First-principles data

At the r2SCAN+DMFT at 600 K with no U on the anions, paramagnetic, from the conductivity under 0.5 eV level, SrNiN (Pnma) shows an effective plasma frequency ωp from the DMFT optical spectral weight below 0.5 eV of 2.29 eV.
At the PBEsol+DMFT at 600 K with no U on the anions, paramagnetic, from the conductivity under 0.5 eV level, BiCo2O6 (P-31m, #162) shows an effective plasma frequency ωp from the DMFT optical spectral weight below 0.5 eV of 2.89 eV.